Computed values

DFT-PBEsol run on half-Heusler TiNiSb, cobalt incorporated on the nickel sublattice (CoNi), 1 in 8 finished: substitution energy E_sub = -0.48 eV
hybrid DFT (HSE06) run on tetragonal CaAu2Ge2 in I4/mmm, No. 139, neutral calcium on the gold site (CaAu), 25-atom cell, from the pure elements (remark: doubtful: it includes the strain energy of another functional's geometry) finished: ΔEf = -0.08 eV
hybrid DFT (HSE06) run on orthorhombic MoNiSi in Pnma, No. 62, (001)-oriented surface, 10.4 Å film (remark: doubtful: it includes the strain energy of another functional's geometry) finished: specific surface energy = 2.80 J m⁻²
DFT (LDA) run on cubic ScPd2Pb in Fm-3m, No. 225, (110)-oriented surface, 4.7 Å film finished: electronic density of states near the Fermi level (within about 0.2 eV) = 0.645 states/eV per atom
MS0 run on Mn2CoAl in F-43m, Sb substituting for Al, 1 in 8 finished: net spin magnetization integrated over the cell = 66 μB, largest local magnetic moment (spin contribution) = 3.621 μB
PET-OMat-S (machine-learned potential) run on monoclinic Ta5NbC3Se6 in Cm, No. 8 (remark: doubtful: it includes the strain energy of another functional's geometry) finished: Nb2CSe2–Ta2CSe2 mixing energy (R-3m endmembers as reference) = -3.440 meV/atom
HISS run on La2Te3MoO12 in Pnma, Sb substituting for Te (6-fold site), 1 in 12 finished: calculated HOMO-LUMO gap = 2.187 eV, net spin magnetization integrated over the cell = 1 μB
DFT (r2SCAN) run on tetragonal Ti4Fe5Ga in P4/mmm, No. 123, (101)-oriented surface, 5.7 Å film (remark: doubtful) finished: electronic density of states near the Fermi level (within about 0.2 eV) = 0.568 states/eV per atom, near-EF spin polarization = -14.65 %, largest local magnetic moment (spin contribution) = 3.001 μB
DFT (LDA) run on trigonal ordered Sn0.25Ge0.125Si0.625 in P3m1, No. 156, antimony incorporated on the germanium sublattice (SbGe) (site 2 of 2), 1 in 6 (remark: doubtful: it includes the strain energy of another functional's geometry) finished: substitution energy E_sub = 0.70 eV
DFT-PBEsol run on Sc2FeCo3, thin (10-10)-oriented layer, about 8 Å thick (on the ordered crystal's own axes), with Nb for the outermost Sc finished: mean nearest-neighbour (NN) spacing = 2.443 angstrom, height difference Δz between the highest and lowest atoms = 6.935 angstrom, distance from a substituted site to the nearest host atom in the film = 2.595 angstrom
hybrid DFT (HSE06) run on orthorhombic BaCaZnP2 in Cmc21, No. 36 finished: calculated lowest direct bandgap = 1.400 eV
DFT (LDA) run on La2AgSn2, (100) film, about 8 Å thick (on the ordered crystal's own axes) finished: electronic density of states near the Fermi level (within about 0.2 eV) = 0.777 states/eV per atom
hybrid DFT (HSE06) run on monoclinic Sc2Ir3Rh3B4 in P2/m, No. 10, cobalt incorporated on the rhodium sublattice (CoRh) (site 1 of 3), 1 in 6 finished: electronic density of states near the Fermi level (within about 0.4 eV) = 0.259 states/eV per atom
DFT-PBEsol run on orthorhombic SnGe2Se2Te in Cmc21, No. 36, (010)-oriented surface, 9.1 Å film finished: electron affinity χ = 3.85 eV
BEEF-vdW run on cubic niobium monoxide in Pm-3m, No. 221 finished: electronic density of states near the Fermi level (within about 0.4 eV) = 0.409 states/eV per atom
DFT (r2SCAN) run on Ta3Mo2 in R-3m, V substituting for Ta (next to 7 Mo and 7 Ta), 1 in 21 finished: substitution energy E_sub = 0.23 eV
DFT (r2SCAN) run on orthorhombic CuZn3Ga in Cmcm, No. 63, (010)-oriented surface, 5.7 Å film (remark: doubtful) finished: electronic density of states near the Fermi level (within about 0.2 eV) = 0.256 states/eV per atom
DFT (r2SCAN) run on cubic LiZrNiIn in F-43m, No. 216, neutral vacant zirconium site (VZr), 32-atom cell, from the pure elements finished: ΔEf = 1.95 eV
SG4 run on hexagonal SnGe2C in P-6m2, No. 187, neutral germanium on the tin site (GeSn), 32-atom cell, from the pure elements (remark: doubtful: it includes the strain energy of another functional's geometry) finished: ΔEf = 0.50 eV
optB86b-vdW run on CaOF in C2/m, N substituting for O, 25% N finished: calculated HOMO-LUMO gap = 0.392 eV
MACE-MPA-0 (machine-learned potential) run on rhombohedral SrEuCa12 in R-3, No. 148 finished: ΔEf = 0.01 eV per atom
DFT-PBEsol run on hexagonal Ta4AuC2As in P-6m2, No. 187, antimony incorporated on the arsenic sublattice (SbAs), 1 in 4 finished: substitution energy E_sub = 1.60 eV
SCAN0 run on rhombohedral Sc5AgSeS7 in R3m, No. 160 (remark: doubtful: it includes the strain energy of another functional's geometry) finished: Sc5AgS8–Sc5AgSe8 mixing energy (F-43m endmembers as reference) = 2.105 meV/atom
hybrid DFT (HSE06) run on tetragonal WMo14Al in P4/mmm, No. 123, neutral oxygen interstitial (O_i), 32-atom cell, from the pure elements (remark: doubtful: it includes the strain energy of another functional's geometry) finished: ΔEf = -1.70 eV